According to r2SCAN, F6 K1 Os1 in R-3m has a frequency of the lowest Γ-point optical mode (negative values denote imaginary frequencies) of -46.87 cm⁻¹.
At the PBEsol level, Au1 Zn5 in P-62m (at 2.5 GPa) shows a frequency of the lowest Γ-point optical mode (negative values denote imaginary frequencies) of 92.55 cm⁻¹.
According to SevenNet-l3i5 (machine-learned potential), ScLaPt2Al2 in P-3m1 has a frequency of the lowest Γ-point optical mode (negative values denote imaginary frequencies) of 53.47 cm⁻¹.
At the r2SCAN level, Ba2 Bi1 F2 Sb1 Zn2 in P4mm shows a frequency of the lowest Γ-point optical mode (negative values denote imaginary frequencies) of 27.78 cm⁻¹.
According to r2SCAN, O1 Se4 Zn5 in I-4m2 has a frequency of the lowest Γ-point optical mode (negative values denote imaginary frequencies) of 50.73 cm⁻¹.
At the PET-OMat-S (machine-learned potential) level, Ag1 Pt7 in Fm-3m shows a frequency of the lowest Γ-point optical mode (negative values denote imaginary frequencies) of 80.11 cm⁻¹.
At the HSE06 level, Br5 Cl1 Cs2 Li4 in I-42m (at 1.5 GPa) shows a frequency of the lowest Γ-point optical mode (negative values denote imaginary frequencies) of 51.51 cm⁻¹.
At the PBEsol level, Se1 V1 in P6<sub>3</sub>/mmc (-0.8% biaxial strain in the (0001) plane) (remark: not the ground state) shows a frequency of the lowest Γ-point optical mode (negative values denote imaginary frequencies) of 151.6 cm⁻¹.